Computed values

Crystal & Space group & Functional & Result \\
\hline
monoclinic Nb$_{8}$CuNi$_{3}$ & C2/m & MACE-MPA-0 (machine-learned potential) & bulk modulus K 181 GPa \\
hexagonal TaCoRu & P6$_{3}$/mmc & PBEsol & cell volume per atom 13 Å³ per atom \\